1. Cu-Zn compound CuZn₅ [Amm2, #38]: DFT-r2SCAN states at the Fermi level per eV per atom of its element (Cu 3d) 0.048, states at the Fermi level per eV per atom of its element (Zn 3d) 0.004
2. Ba5Ir2O9 [P321]: DFT-r2SCAN gap slope with pressure -7.0 meV/GPa, calculated gap slope with log volume 0.58 eV, calculated least direct gap slope with log volume 0.48 eV, hydrostatic bulk modulus 83.5 GPa
3. Ca-Zn-Ga compound Ca₃Zn₈Ga₃ [Immm, #71]: DFT-r2SCAN states at the Fermi level 0.34 per eV per atom
4. RbSrSnSe₃ (rubidium strontium tin selenide) [Cmcm, #63]: r2SCAN+rVV10 interband ε2 (0.5 eV) 0.00, interband ε2 (0.75 eV) 0.00, interband ε2 (1 eV) 0.00, interband ε2 (1.25 eV) 0.00, interband ε2 (1.5 eV) 0.00, interband ε2 (2 eV) 0.48